compound, space group, system, theory, remark, result, measured
Pd7Ag, Fm-3m, -, DFT-PBEsol, -, lowest optical phonon at the zone centre (negative if imaginary) 99.30 cm⁻¹, -
4H-ZnS, P63mc, "[1-100], [11-20] shear strain component = +6.75%", MACE-MPA-0+D3(BJ) (machine-learned potential), -, energy relative to the unstrained cell 8.103 meV/atom; shear stress 1.981 GPa, -
Ti3Pt3Ge2Si, P3m1, -, DFT-PBEsol, -, bulk modulus 171 GPa, -
NaHF2, R-3m, -, DFT-r2SCAN, -, mean electronic relative permittivity 1.693; long-wavelength refractive index (mean over directions) 1.301; birefringence (extraordinary less ordinary index) 0.072, "refractive index 1.331 (at 589 nm, greatest principal value)"
Pd2AuZn3, P4/mmm, -, DFT-r2SCAN, -, volume 15 Å³/atom, -
GaAl2As2Sb, I-4m2, -, DFT-PBEsol, -, elastic constant C13 47.41 GPa; elastic constant C33 97.59 GPa; elastic constant C44 44.61 GPa; Poisson's ratio (Hill average) 0.265; Vickers hardness (empirical estimate) 5.379 GPa; longitudinal speed of sound in a polycrystal 5.033 km/s, -
TaW3, Immm, +1% biaxial strain in the (001) plane, DFT-PBEsol, -, lowest optical phonon at the zone centre (negative if imaginary) 150.9 cm⁻¹, -
stannite Cu2ZnGeS4, I-42m, -0.5% biaxial strain in the (001) plane, DFT-HSE06, -, strain normal to the (001) plane 0.589 %, -
ScInN2, Cm, -, DFT-r2SCAN, -, lowest optical phonon at the zone centre (negative if imaginary) 100.8 cm⁻¹, -
WNb, P42/mmc, on the lattice of WMo, DFT-PBEsol, -, phonon-limited resistivity at 300 K 44 μΩ cm, -
Pb4CdSTe4, R-3m, -, AM05, -, calculated smallest direct gap 0.609 eV, -
TaNbRu4Ni2, I4/mmm, -, DFT-HSE06, without LO-TO splitting, top optical phonon 264 cm-1, -
MgCd3Te4, P3m1, -, DFT-PBEsol, without LO-TO splitting, top optical phonon 256 cm-1, -
ThOHI, R-3m, -, DFT (LDA), -, energy of formation -2.4 eV/atom, -
FeF4, Cmmm, +0.75% strain applied along the [100] axis, LC-ωPBE, not the ground state, net moment 0.0 μB/atom, -
BaAl2SiSe6, P1, -, GW (G0W0@HSE06), -, calculated smallest direct gap 4.097 eV, -